Calculated properties

We ran r2SCAN+U on the (001) surface of tetragonal Sr₂NiMoO₆ (terminated by NiMoO₄ over Sr₂O₂, from the bulk band edges) and found that its electron affinity is 3.8 eV.
We ran r2SCAN+rVV10 on the (110) surface of ordered SrTe₀.₂Se₀.₈ in No. 87 (terminated by half a layer of SrTe over SrSe, from the bulk band edges) and found that its electron affinity is 2.6 eV.
We ran HSE06 hybrid DFT on the (101̄2) surface of YScO₃ in No. 194 (terminated by half a layer of O over ScO, from the bulk band edges) and found that its electron affinity is 2.1 eV.
When the (0001) surface of Ca₃(PO₄)₂ in No. 166 (terminated by Ca over 3 O, from the bulk band edges) is calculated with r2SCAN meta-GGA, the electron affinity is -1.5 eV.
We ran HSE06 hybrid DFT on the (100) surface of BaTeO₄ in No. 14 (terminated by O over Ba, from the bulk band edges) and found that its electron affinity is 1.9 eV.
We ran HSE06 hybrid DFT on the (010) surface of BaSb₂B₄O₁₂ in No. 15 (terminated by 2 O over Ba (out of BaB₂), 2 B (out of BaB₂), 2 O and 2 O, from the bulk band edges) and found that its electron affinity is 4.0 eV.
When the (111̄) surface of ordered AgIn₀.₅Ga₀.₅TeSe in No. 5 (terminated by Ag over Se, from the bulk band edges) is calculated with HSE06 hybrid DFT, the electron affinity is 4.6 eV.
When the (011) surface of CaAg₂F₆ in No. 2 (terminated by F over 2 F, from the bulk band edges) is calculated with HSE06 hybrid DFT, the electron affinity is 6.3 eV.